Simulation summary

| Formula | Case | Method | Remark | Result |
|---|---|---|---|---|
| Ta,N-codoped polar orthorhombic Hf<sub>0.5</sub>Zr<sub>0.5</sub>O<sub>2</sub> (Pca2₁) with Ta on 3.12% of cation sites and N on 1.56% of anion sites | stress-free, one quasi-random Zr16Hf15TaO63N cell | r2SCAN+rVV10 | - | cell volume divided by the number of cation sites 33.45 Å³; mean polar shift of the anions from ideal fluorite positions 0.286 Å |
| wurtzite GaN doped with 16.7% B on the cation sites | (0001) film at +3% biaxial strain, one quasi-random Ga40B8N48 cell, uniform polarization reversal through the layered hexagonal structure | r2SCAN+rVV10 | - | average volume per cation in the transition-state structure 21.78 Å³; lattice parameter ratio c/a of the transition-state structure 1.591; computed band-gap energy (at the transition state) 1.7 eV |
| ZrO<sub>2</sub>:Si (6.25 cat%) in the monoclinic P21/c phase | clamped to the polar phase's (111) plane at 0% biaxial strain, in its own lowest orientation, one quasi-random Zr30Si2O64 cell | r2SCAN+rVV10 | the monoclinic phase is strongly distorted | cell volume divided by the number of cation sites 35.58 Å³; mean in-plane stress (tensile positive) 3.6 GPa |
| wurtzite AlN doped with 25% Gd on the cation sites | stress-free, one quasi-random Al36Gd12N48 cell, uniform polarization reversal through the layered hexagonal structure | r2SCAN+rVV10 | 4f levels left out | average volume per cation in the transition-state structure 23.56 Å³; lattice parameter ratio c/a of the transition-state structure 1.314; computed band-gap energy (at the transition state) 1.7 eV |
| polar orthorhombic (Pca21) HfO2 | (001) film at +3% biaxial strain, uniform polarization reversal with the polar and spacer layers swapping roles | r2SCAN+rVV10 | - | average volume per cation in the transition-state structure 35.36 Å³; computed band-gap energy (at the transition state) 5.6 eV |
| wurtzite GaN doped with 33.3% La on the cation sites | (0001) film at +1% biaxial strain, one quasi-random Ga32La16N48 cell, uniform polarization reversal through the layered hexagonal structure | r2SCAN+rVV10 | - | average volume per cation in the transition-state structure 30.23 Å³; lattice parameter ratio c/a of the transition-state structure 1.677; computed band-gap energy (at the transition state) 1.1 eV |
| Hf<sub>0.5</sub>Zr<sub>0.5</sub>O<sub>2</sub>:Ca (Pca2₁, 3.12% cation-site substitution, 1.56% of O sites vacant for charge balance) | (111) film at 0% biaxial strain, one quasi-random Zr16Hf15CaO63 cell, uniform polarization reversal with the polar and spacer layers swapping roles | r2SCAN+rVV10 | - | average volume per cation in the transition-state structure 33.69 Å³; computed band-gap energy (at the transition state) 4.3 eV |
| tetragonal (P42/nmc) HfO2 with Ba on 3.12% of the cation sites and Nb on 6.25% of the cation sites | stress-free, one quasi-random Hf29Nb2BaO64 cell | r2SCAN+rVV10 | the tetragonal cell is distorted, and is tetragonal only on average | cell volume divided by the number of cation sites 33.50 Å³ |
| polar o-Hf<sub>0.5</sub>Zr<sub>0.5</sub>O<sub>2</sub> with 3.12% of the cations replaced by Ti | stress-free, one quasi-random Zr16Hf15TiO64 cell, uniform polarization reversal with the polar and spacer layers swapping roles | r2SCAN+rVV10 | another path to the same state is lower | average volume per cation in the transition-state structure 35.60 Å³; computed band-gap energy (at the transition state) 3.9 eV |
| Ge/Ti co-substituted Pca2₁ Hf<sub>0.5</sub>Zr<sub>0.5</sub>O<sub>2</sub> (Ge on 3.12% of cation sites, Ti on 3.12% of cation sites) | stress-free, one quasi-random Hf15Zr15GeTiO64 cell | r2SCAN+rVV10 | - | cell volume divided by the number of cation sites 33.34 Å³; mean polar shift of the anions from ideal fluorite positions 0.261 Å |
| Ti-substituted ZrO<sub>2</sub> with the tetragonal P42/nmc structure and an Ti cation fraction of 6.25% | clamped to the polar phase's (111) plane at -1% biaxial strain, in its own lowest orientation, one quasi-random Zr30Ti2O64 cell | r2SCAN+rVV10 | - | cell volume divided by the number of cation sites 33.48 Å³; mean in-plane stress (tensile positive) -1.0 GPa |
| polar orthorhombic (Pca21) Hf0.5Zr0.5O2 with Ga on 12.5% of the cation sites and Nb on 12.5% of the cation sites | stress-free, one quasi-random Hf12Zr12Ga4Nb4O64 cell, lowest unconstrained path found for polarization reversal in 32 formula units | r2SCAN+rVV10 | the saddle is unconfirmed | average volume per cation in the transition-state structure 33.32 Å³; computed band-gap energy (at the transition state) 3.7 eV |
| ZrO<sub>2</sub>:Mg (Pca2₁, 9.38% cation-site substitution, 4.69% of O sites vacant for charge balance) | stress-free, one quasi-random Zr29Mg3O61 cell, uniform polarization reversal with oxygen crossing the cation planes, through Pbcm | r2SCAN+rVV10 | a more distorted form of the stress-free polar phase is lower | average volume per cation in the transition-state structure 33.04 Å³; computed band-gap energy (at the transition state) 3.6 eV |
| wurtzite Al<sub>0.83</sub>Sc<sub>0.17</sub>N doped with 2.08% Gd on the cation sites | stress-free, one quasi-random Al39Sc8GdN48 cell, uniform polarization reversal through the layered hexagonal structure | r2SCAN+rVV10 | 4f levels left out | average volume per cation in the transition-state structure 21.09 Å³; lattice parameter ratio c/a of the transition-state structure 1.289; computed band-gap energy (at the transition state) 2.6 eV |
| wurtzite ZnO with Mg on 33.3% of the cation sites | (0001) film at +3% biaxial strain, one quasi-random Zn32Mg16O48 cell, lowest unconstrained path found for polarization reversal in 48 formula units | r2SCAN+rVV10 | - | average volume per cation in the transition-state structure 23.43 Å³; lattice parameter ratio c/a of the transition-state structure 1.457; computed band-gap energy (at the transition state) 2.1 eV |
| layered hexagonal (held flat) AlN with La on 16.7% of the cation sites | clamped to the wurtzite phase's (0001) plane at -1% biaxial strain, one quasi-random Al40La8N48 cell | r2SCAN+rVV10 | - | cell volume divided by the number of cation sites 23.84 Å³; lattice parameter ratio c/a 1.660; mean in-plane stress (tensile positive) -12.6 GPa |
| polar orthorhombic (Pca21) ZrO2 with Al on 6.25% of the cation sites and compensating vacancies on 1.56% of the O sites | clamped to the polar phase's (001) plane at +1% biaxial strain, in its own lowest orientation, one quasi-random Zr30Al2O63 cell | r2SCAN+rVV10 | - | cell volume divided by the number of cation sites 33.93 Å³; mean in-plane stress (tensile positive) 2.5 GPa |
| calcium-doped tetragonal ZrO<sub>2</sub> (space group P42/nmc) with Ca on 3.12% of its cation sites and compensating vacancies on 1.56% of its O sites | clamped to the polar phase's (001) plane at -1% biaxial strain, in its own lowest orientation, one quasi-random Zr31CaO63 cell | r2SCAN+rVV10 | - | cell volume divided by the number of cation sites 33.42 Å³; mean in-plane stress (tensile positive) -2.7 GPa |
| wurtzite Al<sub>0.75</sub>Sc<sub>0.25</sub>N doped with 8.33% B on the cation sites | stress-free, one quasi-random Al32Sc12B4N48 cell | r2SCAN+rVV10 | - | cell volume divided by the number of cation sites 22.06 Å³; lattice parameter ratio c/a 1.546; average internal parameter u 0.3853 |
| polar o-HfO<sub>2</sub> with 6.25% of the cations replaced by Si | (111) film at +1% biaxial strain, one quasi-random Hf30Si2O64 cell, uniform polarization reversal with the polar and spacer layers swapping roles | r2SCAN+rVV10 | - | average volume per cation in the transition-state structure 34.42 Å³; computed band-gap energy (at the transition state) 5.3 eV |
| antipolar orthorhombic (Pbca) HfO<sub>2</sub> with Si on 3.12% of cation sites and uncompensated O vacancies on 1.56% of O sites | stress-free, one quasi-random Hf31SiO63 cell | r2SCAN+rVV10 | - | cell volume divided by the number of cation sites 32.93 Å³ |
| Mg-Ti co-doped wurtzite AlN with 8.33% Mg and 8.33% Ti on the cation sites | (0001) film at +3% biaxial strain, one quasi-random Al40Mg4Ti4N48 cell | r2SCAN+rVV10 | - | cell volume divided by the number of cation sites 22.08 Å³; lattice parameter ratio c/a 1.497; average internal parameter u 0.3963; mean in-plane stress (tensile positive) 11.1 GPa |
| ZrO<sub>2</sub>:B (Pca2₁, 12.5% cation-site substitution, 3.12% of O sites vacant for charge balance) | stress-free, one quasi-random Zr28B4O62 cell, uniform polarization reversal through the tetragonal structure | r2SCAN+rVV10 | the polar phase is strongly distorted; the band's highest image may be no saddle; the tetragonal structure is distorted | average volume per cation in the transition-state structure 33.70 Å³; computed band-gap energy (at the transition state) 4.3 eV |
| polar orthorhombic (Pca21) ZrO2 with Sm on 12.5% of the cation sites and compensating vacancies on 3.12% of the O sites | stress-free, one quasi-random Zr28Sm4O62 cell | r2SCAN+rVV10 | a more distorted form of the stress-free polar phase is lower | cell volume divided by the number of cation sites 35.10 Å³; mean polar shift of the anions from ideal fluorite positions 0.233 Å |
| wurtzite Al0.67Sc0.33N with In on 2.08% of the cation sites | stress-free, one quasi-random Al31Sc16InN48 cell, lowest unconstrained path found for polarization reversal in 48 formula units | r2SCAN+rVV10 | - | average volume per cation in the transition-state structure 23.36 Å³; lattice parameter ratio c/a of the transition-state structure 1.502; computed band-gap energy (at the transition state) 3.1 eV |
| layered hexagonal (held flat) AlN with Mg on 8.33% of the cation sites and Si on 8.33% of the cation sites | stress-free, one quasi-random Al40Mg4Si4N48 cell | r2SCAN+rVV10 | - | cell volume divided by the number of cation sites 19.46 Å³; lattice parameter ratio c/a 1.253 |
| Ca/V co-doped zinc-blende AlN (16.7% Ca and 8.33% V, as fractions of cation sites) | stress-free, one quasi-random Al36Ca8V4N48 cell | r2SCAN+rVV10 | - | cell volume divided by the number of cation sites 22.94 Å³ |
| Pca2_1 ZrO<sub>2</sub>:(Al,Gd) with 3.12% Al and 3.12% Gd on the cation sublattice and 1.56% charge-compensating V_O on the O sublattice | stress-free, one quasi-random Zr30AlGdO63 cell, lowest unconstrained path found for polarization reversal in 32 formula units | r2SCAN+rVV10 | 4f levels left out | average volume per cation in the transition-state structure 34.16 Å³; computed band-gap energy (at the transition state) 4.3 eV |
| polar orthorhombic (Pca21) HfO2 with Sr on 3.12% of the cation sites and compensating vacancies on 1.56% of the O sites | clamped to the polar phase's (111) plane at -2% biaxial strain, in its own lowest orientation, one quasi-random Hf31SrO63 cell | r2SCAN+rVV10 | - | cell volume divided by the number of cation sites 32.57 Å³; mean in-plane stress (tensile positive) -8.5 GPa |
| polar orthorhombic (Pca21) HfO2 with Sc on 6.25% of the cation sites, compensating vacancies on 1.56% of the O sites and uncompensated vacancies on 3.12% of the O sites | stress-free, one quasi-random Hf30Sc2O61 cell, uniform polarization reversal with oxygen crossing the cation planes, through Pbcm | r2SCAN+rVV10 | - | average volume per cation in the transition-state structure 32.05 Å³; computed band-gap energy (at the transition state) 1.3 eV |
| rock salt Zn0.67Mg0.33O with Y on 8.33% of the cation sites and compensating vacancies on 4.17% of the cation sites | stress-free, one quasi-random Zn26Mg16Y4O48 cell | r2SCAN+rVV10 | - | cell volume divided by the number of cation sites 19.81 Å³ |
| wurtzite GaN doped with 16.7% Sc on the cation sites | (0001) film at +3% biaxial strain, one quasi-random Ga40Sc8N48 cell, lowest unconstrained path found for polarization reversal in 48 formula units | r2SCAN+rVV10 | - | average volume per cation in the transition-state structure 24.60 Å³; lattice parameter ratio c/a of the transition-state structure 1.536; computed band-gap energy (at the transition state) 2.1 eV |